DFT results

At the r²SCAN ΔSCF level, an O atom (neighbours Zn at 1.95 Å (which has 5 O), Zn at 1.97 Å (4 O), In at 2.11 Å (6 O), Zn at 2.30 Å (4 O); 2.5 Å from the defect) at interstitial H (charge -1; as H on metal; nearest metals Zn at 1.7 Å, In at 1.9 Å, Zn at 3.0 Å, Ga at 3.3 Å and Ga at 3.5 Å) in amorphous InGaZnO4 of low density (5.53 g/cm³) (remark: not checked against measurements; a learned potential made the glass; usually not the lowest form at this charge; without the cell's charged background, about 0.2 eV higher per unit of positive charge) shows a core-level O 1s binding-energy shift (relative to its element's mean in the defect-free film) of -0.63 eV.
At the r²SCAN ΔSCF on r²SCAN+rVV10 geometries level, an O atom (bonded to C and Al; accepting an H bond from O; one of 2 alike) of intact adsorbed Al(OiPr)3 on α-cristobalite SiO₂(101) with 4.9 Q³ silanols/nm² (coverage 0.61 per nm²) (remark: not checked against measurements) shows a core-level O 1s binding-energy shift (relative to O bonded to C and Al in gaseous Al(OiPr)3) of -0.40 eV, an initial-state part of the O 1s shift (relative to O bonded to C and Al in gaseous Al(OiPr)3) of 0.28 eV and a final-state (screening) part of the O 1s shift (relative to O bonded to C and Al in gaseous Al(OiPr)3) of -0.68 eV.